1. In3Al2N3As2 (space group R3m), at 1.5 GPa: r2SCAN meta-GGA (remark: without LO-TO splitting) highest optical phonon frequency at Γ 674 cm-1
2. SnSeTe (space group P3m1): rVV10 (remark: without LO-TO splitting) highest optical phonon frequency at Γ 151 cm-1
3. PdTe5 (space group P2/m), +1.8% shear strain between [100] and [010]: HSE06 hybrid DFT (remark: without LO-TO splitting) highest optical phonon frequency at Γ 189 cm-1
4. CsKPdGe₂ (space group #187): DFT (PBEsol) (remark: without LO-TO splitting) highest optical phonon frequency at Γ 391 cm-1